First-principles data

- tetragonal YLF, (001)-oriented surface, 5.3 Å film: MGGAC electron affinity 1.30 eV
- CuIn2Pt9 (space group P4/mmm), neutral interstitial carbon atom, 24-atom cell: r²SCAN reflectivity at 589 nm 65.72 %, index of refraction at 589 nm 2.862, Im(ñ) at 589 nm 4.299, index of refraction at 193 nm 1.778, Im(ñ) at 193 nm 1.665
- LiFeAl2O6 (space group C2/m), (010) surface, 16.8 Å film: PBEsol (remark: not the ground state) net magnetization 0.30 μ_B/atom
- Al5CuZr2 (space group Pbam), zirconium-site hafnium, 1 in 8: r²SCAN density of states N(E) averaged over approximately E_F ± 0.4 eV 0.251 states/eV per atom
- Mg12PdIn3 (space group P4/mmm), neutral Mg vacancy (site 2 of 5), 32-atom cell: r²SCAN density of states N(E) averaged over approximately E_F ± 0.4 eV 0.392 states/eV per atom
- InN2Sc (space group P3m1), scandium-site lead (site 1 of 3), 1 in 9: LAK net spin magnetization integrated over the cell 1 μ_B, largest single-site spin moment (m_max) 0.149 μ_B
- MgS3Zn2 (space group Pmn2_1), sulfur-site antimony (next to 1 Mg and 3 Zn), 1 in 12: r²SCAN (remark: doubtful) net spin magnetization integrated over the cell 0.333 μ_B, largest single-site spin moment (m_max) 0.090 μ_B
- BiO6Pb2Sc (space group P2_1/c), neutral missing bismuth atom, 40-atom cell: PBEsol mean outward relaxation of the nearest neighbours around the defect 0.169 Å, maximum host-atom displacement Δr_max 1.183 Å